Computed values

Formula, Functional, Remark, Result, experimental value
rhombohedral La2GeI2(0001) contacted by α-Ta(110), r²SCAN+rVV10 with HSE06 band edges, this method failed a lab check: a barrier's change between two metals on one substrate, electron barrier -0.0768 eV; hole barrier 0.712 eV, -
I4/mmm In(001) on F-43m ScPtSb(110), r²SCAN+rVV10 with HSE06 band edges, this method failed a lab check: a barrier's change between two metals on one substrate, electron barrier 0.780 eV; hole barrier -0.00321 eV, -
trigonal CaMg2As2(0001) contacted by fcc Cu(111), r²SCAN+rVV10 with HSE06 band edges, this method failed a lab check: a barrier's change between two metals on one substrate, electron barrier 0.979 eV; hole barrier 0.863 eV, -
interface between ZrGe2 and Ga2AsSb(001), r²SCAN with HSE06 band edges, this method failed a lab check: a barrier's change between two contacts on one III–V crystal; this method failed a lab check: a barrier's change between two nitrides or other such compounds on Si or Ge, electron barrier 0.0980 eV; hole barrier 0.314 eV, -
hexagonal MoSe2(0001) contacted by orthorhombic Pd3B(010), r²SCAN+rVV10 with HSE06 band edges, this method failed a lab check: a barrier's change between two metals on one substrate, electron barrier 0.414 eV; hole barrier 0.987 eV, -
P6/mmm NdGa2(10-12) on Fm-3m LiF(100), r²SCAN+rVV10 with HSE06 band edges, this method failed a lab check: a barrier's change between two metals on one substrate; 4f levels left out, electron barrier 4.45 eV; hole barrier 7.40 eV, -
"rhombohedral GeTe(11-20) contacted by tetragonal TiAl3(112), lattice match 2", r²SCAN+rVV10 with HSE06 band edges, this method failed a lab check: a barrier's change between two metals on one substrate, electron barrier 0.732 eV, -
monolayer MoSSe (S side down) on Sc(10-10), r²SCAN+rVV10 with HSE06 band edges, "the sheet didn't stay whole; this method failed a lab check: a barrier's change between two contacts, against spectra", electron barrier 0.831 eV; hole barrier 1.12 eV, -
"cubic RbH(100) contacted by cubic ErSb(100), lattice match 2", r²SCAN+rVV10 with HSE06 band edges, this method failed a lab check: a barrier's change between two metals on one substrate; 4f levels left out, electron barrier 0.682 eV; hole barrier 3.22 eV, -
Hf(0001) on HfO2(110) (polar orthorhombic hafnia structure), r²SCAN+rVV10 with HSE06 band edges, -, electron barrier 1.44 eV, "Hf on HfO2: Schottky barrier for electrons = 2.15 eV (passive film grown on the metal, in electrolyte, internal photoemission)"
tetragonal Sr4As2O(110) contacted by tetragonal Sn(100), r²SCAN+rVV10 with HSE06 band edges, this method failed a lab check: a barrier's change between two metals on one substrate, electron barrier 0.732 eV; hole barrier 1.02 eV, -
orthorhombic ScAlN2(110) [wurtzite (10-10)] contacted by rhombohedral Bi(01-12), r²SCAN+rVV10 with HSE06 band edges, this method failed a lab check: a barrier's change between two metals on one substrate, electron barrier 2.24 eV; hole barrier 1.97 eV, -